Simulation summary

In the lab, NbO2 (tetragonal, I41/a) shows a formation enthalpy of -807 kJ/mol (298 K). We ran DFT (LDA) on niobium(IV) oxide in P2_1/c (remark: doubtful: it includes the strain energy of another functional's geometry) and found that its E_form is -3.0 eV/atom.